First-principles data

Calculations on Sc$_{4}$GeTe$_{3}$ [Pm-3m] with r2SCAN+rVV10 yield a modulus of elasticity in shear of 44 GPa and a modulus of elasticity of 111 GPa. With Boltzmann equation in the hybrid HSE06, we obtain for orthorhombic Ta$_{3}$N$_{5}$ a relative coherence contribution to the lattice thermal conductivity at room temperature (BTE, HSE06) of 3.00 %, a κ$_{L}$,max/κ$_{L}$,min at room temperature (HSE06, BTE) of 1.53, a κ$_{L}$ along the lowest-κ$_{L}$ direction (HSE06, 300 K) of 11.7 W m-1 K-1, an average phonon broadening relative to mode frequency at room temperature from the BTE with the HSE06 hybrid functional of 1.80 % and a mean phonon thermal conductivity at room temperature from Boltzmann transport with the HSE06 hybrid functional of 14.78 W m-1 K-1. With r2SCAN+rVV10, we obtain for AlGe2As [I-42d] a V/N of 23.4 Å3/atom. Calculations on Li$_{3}$Ni$_{4}$Cu [Pmna] with G0W0 from r2SCAN yield a G0W0 electron lifetime at 2 eV of 5.1 fs, a λ$_{IMFP}$ of electrons at an energy of 2 eV (G0W0) of 3.9 nm, a λ$_{IMFP}$ of electrons at an energy of 5 eV (G0W0) of 1.35 nm, a τ$_{h}$ at 2 eV (G₀W₀) of 1.7 fs and a G0W0 hole inelastic mean free path at 2 eV of 0.2 nm.